First-principles data

antiparallel bilayer of H-WTe2 on GaS in AbbA CbC stacking, sites lettered from the bottom, anions in capitals, strained to a common lattice
functional: HSE06-D3(BJ) on r²SCAN+rVV10 geometries
remark: not checked against measurements; sensitive to the layer spacing, which this method didn't relax
energy relative to AbbA BaB stacking: 18.38 meV per unit cell